Calculated properties

r2SCAN predicts that Rb2Sr4Bi2O9F (Cm) (far pair) has a shortest distance between the two F atoms of 5.909 Å.
r2SCAN gives ordered Ga3.5Al3.5O6F (P-1, triclinic) (dopant pair: middle) a shortest distance between the two F atoms of 3.802 Å.